Calculated properties

Q: What does LAK on r2SCAN+rVV10 geometries give for 2H-MoTe2 (P63/mmc) with P on 1.56% of the Te sites (4.1×10²⁰ cm⁻³) (bulk layered crystal, periodic array of neutral dopants, at the undoped r2SCAN+rVV10 lattice, no spin-orbit coupling) (remark: not checked against measurements; the valence band edge is ill-defined)?
A: The calculated ⟨E⟩ − E_v of the minority-spin impurity band in the bandgap is 0.29 eV, the calculated lower edge of the minority-spin impurity band in the gap relative to the VBM is 0.26 eV, the calculated E_top − E_VBM of the minority-spin in-gap impurity band is 0.31 eV, the fractional occupancy of the in-gap impurity band in the minority-spin channel is 0.0 %, the projection of the spin-down (minority) in-gap impurity band onto the P atom is 15 % and the percentage of the dopant-induced minority-spin band in the gap residing on the atoms next to phosphorus is 20 %.